Zn2SnSiO6 [R3], +2% (0001) biaxial strain / PBE / atomic volume 11.0 Å³ per atom